Computed values

near-interfacial N-DB (backed by 2 Si, H added) in the Si3N4/Si(001) stack, 3.4 angstroms inside the Si3N4 (amorphous) from interface 1 by r2SCAN meta-GGA (remark: one site in one model; a lower structure may be missing; not checked against measurements) => binding energy (positive if bound) relative to interstitial H 4.3 Å into the amorphous Si3N4 (Fermi level at the VBM of Si) 1.32 eV, binding energy (positive if bound) relative to interstitial H 4.3 Å into the amorphous Si3N4 (Fermi level at mid-gap of Si) 1.32 eV, binding energy (positive if bound) relative to interstitial H 4.3 Å into the amorphous Si3N4 (Fermi level at the CBM of Si) 1.32 eV